Pb3O2(TeO3) (space group Cmc21) was studied in DFT-PBE, where its theoretical density equals 7.53 g/cc, its energy above the lowest-energy combination of other phases equals 19 meV/atom and its atomization energy per atom equals 4.07 eV atom⁻¹. Experimentally, Pb3O2(TeO3) (cubic) has a density of 6.48 g/cm³ (powder).